Calculated properties

| compound | case | theory | remark | shortest O–Hf bond length [Å] | d_max(O–Hf) [Å] | O–Si bond length to the adsorbate [Å] |
|---|---|---|---|---|---|---|
| bare monoclinic HfO2(-111) | surface O atom (bonded to 2 Hf, and to Si of the adsorbate; 0.1 Å above the adsorbate-free surface's top heavy atom) beside reacted SiF4 (split into F3Si (on Hf and O) and F (on Hf)), coverage 0.76 per nm² | r²SCAN+rVV10 | other products may be lower | 2.22 | 2.25 | 1.60 |